| compound | space group | case | functional | remark | result |
|---|---|---|---|---|---|
| VBr2I | Cmcm, No. 63 | neutral vacancy on the Br sublattice, 32-atom cell | r2SCAN+D3(BJ) | - | spin polarisation near the Fermi level 99.66 %; net magnetic moment of the simulation cell (spin only) 17 μ_B; largest local magnetic moment (spin contribution) 2.123 μ_B |
| FeCoAs4 | P2/m, No. 10 | As-site Pb (next to 1 As, 2 Co and 1 Fe), 1 in 16 | AM05 | - | spin polarisation near the Fermi level 3.04 %; net magnetic moment of the simulation cell (spin only) 0.496 μ_B; largest local magnetic moment (spin contribution) 0.162 μ_B |
| cubic perovskite SrFeO3 | Pm-3m, No. 221 | Fe-site Al, 1 in 8 | r2SCAN+rVV10 | doubtful | spin polarisation near the Fermi level 14.68 % |
| spinel MgV2O4 | - | vanadium-site Ca, 25% Ca | mBEEF | not the ground state | spin polarisation near the Fermi level 100 %; net magnetic moment of the simulation cell (spin only) 5 μ_B; largest local magnetic moment (spin contribution) 1.649 μ_B |